First-principles data

## Zr$_{2}$GaSn (space group P2$_{1}$/m)
r2SCAN meta-GGA results
bulk modulus: 113 GPa

## Hf3Ni7Si4 (space group C2/m)
r2SCAN meta-GGA results
mean Bader charge (Hf): 1.71 e
mean Bader charge (Ni): -0.56 e
mean Bader charge (Si): -0.29 e

## LaGaSb2 (space group P6/mmm)
r2SCAN+rVV10 results
interband ε2 (0.5 eV): 94
interband ε2 (0.75 eV): 45
interband ε2 (1 eV): 33
interband ε2 (1.25 eV): 24
interband ε2 (1.5 eV): 22
interband ε2 (2 eV): 17

## Ho2O2(CN2) (space group P-3m1)
r2SCAN meta-GGA results
distance to the next valence band: 0.00 eV